Computed values

orthorhombic C10H14O (space group No. 36) by r2SCAN with spin–orbit coupling => r2SCAN E_g w/ SOC 3.86 eV
BaNi2Al9 (space group P6/mmm) by r2SCAN => small-sphere absorption in water over the 400–700 nm range 10 μm²/μm³, small-sphere absorption in water over the 700–1350 nm range 3.6 μm²/μm³